Simulation summary

[GGA-PBEsol] (101) surface of α-cristobalite SiO2 with 4.9 Q³ silanols/nm², band of the antisymmetric deformation of CH3 bonded to O (mixed with the antisymmetric deformation of CH3 bonded to C; 2 modes per cell) at the reacting site after the step O-H* + Hf(MeCp)2Me(OMe) → O-Hf(MeCp)2(OMe)* + CH4, slab model with a cell area of 1.6 nm² (remark: not checked against measurements; the product may have lower forms): IR intensity per cell from the dynamic dipole normal to the surface = 0.4 km/mol
[LAK on r2SCAN geometries] amorphous InGaZnO4, Zn atom (bonded to 5 O at 1.98 to 2.15 Å), defect-free, quenched sample 6 (remark: such values missed their lab check; a learned potential made the glass): C_Q (e²qQ/h) of ⁶⁷Zn = 15.7 MHz